Task: estimate the PET-OMAD-S+D3(BJ) (machine-learned potential) result for an ultrathin sheet of ordered BiBr$_{0.5}$I$_{2.5}$ (Cm) (1 layer).
Answer: cleavage energy E$_{cl}$ 0.32 J/m^2

Task: estimate the GGA-PBEsol result for AuCd3 (Pm-3m).
Answer: density of states within about 0.2 eV of the Fermi energy 0.289 states/eV per atom